Simulation summary

| Formula | Space group | System | Method | Remark | Result |
|---|---|---|---|---|---|
| unsupported 6-cation-layer Hf0.5Zr0.5O2 (101) slab cleaved from the tetragonal P42/nmc phase | - | indexed on a 3.6 × 3.6 × 5.2 Å cell, Hf and Zr in alternate planes, with 2 H2O taken up on each face, doped with 1 La for Hf and 1 interstitial H per 45 Å² cell, dopants in the outermost cation layer at the face with the higher vacuum level before doping | r2SCAN+rVV10 | not checked against measurements; sensitive to the arrangement of H | change on doping in the vacuum-level step (face with the higher vacuum level before doping minus face with the lower vacuum level before doping) -0.91 eV |
| extra Au atom in fluorosilicate glass (SiOF) with 7% F | - | charge -1, mean over cells' lowest sites | r2SCAN | the glass is a bond-switching model | Bader charge of Au -0.60 e; net spin moment 0.0 μB |
| 4H-SiC | P63mc | S on C's site next to vanadium (V, which isn't a vacancy) on Si's site, 4H polytype, charge 0, spin 3/2, on the quasi-cubic site of C and the quasi-cubic site of Si, about Cs symmetry, nucleus: Si with 4 C at 1.82 to 1.91 Å, 3.14 Å from the atom with the most spin, mean of 2 alike | DD-PBE0 on HSE06 geometries | - | net spin on the atom (in its Voronoi cell) 0.024 electrons |
| pristine (111) facet of Al | - | ordered monolayer of the carboxylic acid C7HF5O2 (R-COOH → RCOO* + ½ H2, R = pentafluorophenyl), 3.63 molecules per nm², 2 per cell | rev-vdW-DF2 | this kind of calculation missed its lab check; such tilts were far too large | mean tilt of the tails from the surface normal 6.5 degrees |
| acid hydrolysis of the Si–O bond in the low-k organosilicate cluster model Si(CH3)2(OH)-OH by aqueous H3O⁺ | - | 3 further explicit waters, etchant at 1 mol/L, associative path | DLPNO-CCSD(T)/CBS//B3LYP-D4 plus ωB97M-V/SMD solvation | this method missed its lab check; probably too high, as the hydronium must stay beside the bond | Gibbs energy of the reactant complex relative to the separated reactants (25 °C) 32.4 kJ/mol; Gibbs energy of the intermediate relative to the separated reactants (adduct, 25 °C) 79.8 kJ/mol; Gibbs energy of the product complex relative to the separated reactants (25 °C) 31.6 kJ/mol |
| reaction Ni(tmeda)Cl2* + AlH(CH3)2* → Ni(tmeda)Cl* + AlH(CH3)2Cl* on Al-terminated NiAl(100) | - | tmeda: tetramethylethylenediamine | harmonic transition-state theory on RPBE//rev-vdW-DF2 | a bond is so stretched that an adsorbate may be little more than its pieces; the barrier may be far too high, as the path may not begin at the reactant's lowest pose; only an estimate, as no saddle converged | log10 of the backward rate constant in s⁻¹ (300 °C, per site at unit coverages) 7.2 |
| RuH2(PF3)4* → RuH(PF3)4* + H* on Al/Ru-terminated RuAl(110) | - | - | rev-vdW-DF2 | this method missed its lab check; an earlier saddle may be higher; further bonds break past the saddle; the top lies below the separated reactants or products | energy of the transition state relative to the gas-phase reactant -1.22 eV |
| a Ga vacancy with added H near the interface of Al2O3 on GaN(0001) | - | 0.8 Å into the GaN from interface 1, the Ga face, (0001), of GaN against Al2O3 | r2SCAN | one site in one model; includes a wider rearrangement of the stack; the same calculation in HSE06 missed its lab check | transition level above valence band of GaN (+4/+3) 0.20 eV; transition level above valence band of GaN (+3/+2) 0.70 eV; transition level above valence band of GaN (+2/-1) 0.79 eV |
| monoclinic HfO2(001) slab confined between the (001) faces of two Ti3AlC electrodes | - | interstitial H (1.8 Å into the monoclinic HfO2(001) from the electrode's outer plane; nearest its centre are H at 0.0 Å, Ti at 2.0 Å and Hf at 2.1 Å) in a stack | PBEsol on r2SCAN geometries | atoms' shifts narrowly missed their lab check; one small model of the interface; the stack's own moments are left out | initial-state Al 2p binding-energy shift caused by the defect (one atom 2.8 Å from the defect's centre) -0.01 eV; initial-state O 1s binding-energy shift caused by the defect (one atom 3.0 Å from the defect's centre) 0.02 eV; initial-state Al 2p binding-energy shift caused by the defect (one atom 3.1 Å from the defect's centre) 0.00 eV; initial-state Ti 2p binding-energy shift caused by the defect (one atom 3.2 Å from the defect's centre) 0.01 eV; initial-state O 1s binding-energy shift caused by the defect (one atom 3.3 Å from the defect's centre) -0.01 eV; initial-state O 1s binding-energy shift caused by the defect (one atom 3.5 Å from the defect's centre) 0.10 eV |
| monoclinic ScAl7N8 | #8 | Bi atom occupying a Sc lattice site (Bi_Sc), an ordered alloy | DD-RSH-CAM | - | zero phonon line (electron capture at charge +2) 3.11 eV; relaxation energy (electron capture at charge +2) 0.85 eV; mean phonon energy (electron capture at charge +2) 88 meV; lower bound on the Huang Rhys factor (electron capture at charge +2) 9.6; classical barrier to nonradiative capture (electron capture at charge +2) 1.51 eV; emission peak if radiative (electron capture at charge +2) 2.26 eV |
| CHCHCCCH on the mixed cobalt/silicon-terminated CoSi2 (110) surface | - | - | rev-vdW-DF2 | this method missed its lab check; the surface itself rearranges | formation energy (against CH4(g) and H2(g)) 6.06 eV |
| cubic GaAs | - | pair made of the Li interstitial and antisite Ga on the As sublattice (Li_i–Ga_As), charge -1, C3v symmetry | RPBE at r2SCAN's lattice | - | bond length Li-Ga (the shortest at the defect, 64-site cell, one k-point) 2.451 Å |
| elementary step Si(CH3)3(N(C(CH3)(NCH3))(CH3))(ads) → Me-amd(ads) + Si(CH3)3(ads) on the Co(0001) surface | - | Me-amd: N,N'-dimethylacetamidinate | rev-vdW-DF2 | this method missed its lab check | activation barrier from the adsorbed reactant 0.93 eV; energy of the transition state relative to the gas-phase reactant -0.46 eV |
| aqueous cleavage of the Si-Si bond of Si(OH)-Si across the dimer of a nine-atom cage cut from Si(100) and capped with H (a cluster model of silicon) by F⁻ | - | 3 further explicit waters, etchant at 1 mol/L, associative path | ωB97M-V/SMD//B3LYP-D4 | this method missed its lab check | Gibbs energy of the first transition state relative to the separated reactants (Si-F forms, 25 °C) 35.1 kJ/mol |
| aqueous SiF3-Ge(SiH3)3 + F⁻ reaction (Si–Ge cleavage, SiGe cluster model) | - | 3 further explicit waters, etchant at 1 mol/L, associative path | r2SCAN-D4/SMD//B3LYP-D4 | this method missed its lab check; the change with temperature is unreliable; rough, as its top isn't a saddle; ωB97M-V's barriers for Ge and SiGe are far above those from measured etch rates | log10 of the Eyring rate per bond in s⁻¹ (80 °C, 1 mol/L of etchant) 7.4 |
| a-InGaZnO (In:Ga:Zn = 3:2:1) | - | O atom (neighbours Ga at 1.85 Å (which has 4 O), Zn at 1.95 Å (4 O), In at 2.23 Å (5 O); 2.53 Å from the defect) at interstitial H (charge -1; as H on metal; nearest metals In at 1.8 Å, Zn at 2.1 Å, Ga at 2.7 Å, Zn at 3.1 Å and Ga at 3.5 Å) | HSE06 on r2SCAN geometries | such values missed their lab check; a learned potential made the glass; usually not the lowest form at this charge | quadrupole coupling C_Q of ¹⁷O 5.82 MHz; field-gradient asymmetry η 0.53 |
| single adatom of Fe on a one-layer-thick MoSe2 sheet | - | - | PBEsol | the same calculation in r2SCAN+rVV10 missed its lab check on barriers | hopping diffusion barrier in the easiest direction 0.933 eV |
| amorphous SiO_x (x = 1.5) in a supercell of composition Si44O66 | - | one triplet O2 molecule, at one cell's bottleneck, in a ring of 7 Si and 5 O atoms, centred 2.14 Å from the nearest atom of the undisturbed glass, closest contact O to O 2.55 Å, at the transition state | r2SCAN+rVV10 | the glass is a bond-switching model; the search can miss sites where the gas takes an electron or reacts | harmonic wavenumber of the guest with the glass held still (highest mode) 1610 cm-1; harmonic wavenumber of the guest with the glass held still (2nd highest mode) 250 cm-1; harmonic wavenumber of the guest with the glass held still (3rd highest mode) 240 cm-1; harmonic wavenumber of the guest with the glass held still (4th highest mode) 170 cm-1; harmonic wavenumber of the guest with the glass held still (5th highest mode) 160 cm-1 |
| amorphous oxide of In and Ga in the atomic ratio 2:1 | - | O atom (bonded to 2 In and 1 Ga; 3.73 Å from the defect) at interstitial H (charge -1; as a hydroxyl; nearest metals In at 2.6 Å, In at 2.8 Å, In at 2.8 Å, In at 2.8 Å and Ga at 2.8 Å) | LAK on r2SCAN geometries | such values missed their lab check; a learned potential made the glass; metals trap two of the electrons, and in HSE06 such forms are almost never as stable as charge +1; includes a lasting rearrangement of the glass | quadrupole coupling C_Q of ¹⁷O 5.17 MHz |
| bare InP(110) | - | surface In atom (bonded to 3 P, and to F of the adsorbate; 0.3 Å below the adsorbate-free surface's top heavy atom) beside reacted ClF3 (split into Cl (on In and P), 2 × F (on In) and F (on P)), coverage 0.68 per nm² | r2SCAN on r2SCAN+rVV10 geometries | other products may be lower | Bader charge of In (ground state) 1.06 e; Bader charge of In (with the core hole, counting its charge) 1.23 e |
| In2O3 (Ia-3) doped with phosphorus to 9.5×10²⁰ cm⁻³ (3.12% of the indium sites) | - | periodic array of neutral dopants, site beside 6 O, at the undoped r2SCAN lattice, site symmetry 2, no spin-orbit coupling | LAK on r2SCAN geometries | not checked against measurements | Fermi level above the conduction band edge (undoped host with as many electrons in jellium) 1.660 eV |
| zinc-blende gallium phosphide | F4̄3m, no. 216 | Tc at the Ga position, charge -1, spin 1/2, about C3v symmetry, nucleus: Ga with 4 P at 2.34 to 2.36 Å, 3.79 Å from the atom with the most spin, mean of 3 alike | HSE06 | rough, as it's sensitive to the k-mesh; the isotropic part lacks core polarization | isotropic ⁶⁹Ga hyperfine coupling a -27.0 MHz; axial ⁶⁹Ga hyperfine coupling b (A∥ = a + 2b) -1.75 MHz |
| a-ZnSnO3 | - | one H2O molecule, at one cell's bottleneck, in a ring of 3 Sn, 2 Zn and 5 O atoms, centred 1.67 Å from the nearest atom of the undisturbed glass, closest contact H to O 1.27 Å | rev-vdW-DF2 on r2SCAN+rVV10 geometries | not checked against measurements; a learned potential made the glass; bonds of the glass change; for the intact gas, which may also react with the glass | barrier to permeation (highest point of the easiest path through the glass, relative to the free gas) 2.81 eV |
| surface formed by adsorbing 7.1 O per nm² on clean NiSi(010) (Miller indices in the Pnma cell whose shortest axis is b) | - | 1.13 nm² cell | RPBE//r2SCAN+rVV10 | a rebuilt layer, which a real surface needn't reach; the starting surface has a lower form | work function 5.24 eV; change in work function from the unmodified surface 0.69 eV |